formula & space group & system & method & result \\
\hline
Ti₂TaMo₂(0001) surface & R-3m, #166 & 9.2 Å thick & DFT (LDA) & surface formation energy 2.61 J/m² \\
Hg2Zn2S2TeSe & Cm & - & DFT-HSE06 & ΔH_mix relative to HgZnSSe (Cm) and HgZnSTe (Cm) 6.897 meV per atom \\
1T-NbS2 & P-3m1 & Se substituting for S, 12.5% Se & HSE06+D3(BJ) & D(E) averaged from about 0.4 eV below to about 0.4 eV above EF 0.397 states/eV per atom \\
AuSb₂S₂ & - & 2D form & DFT-PBEsol & WF 4.53 eV \\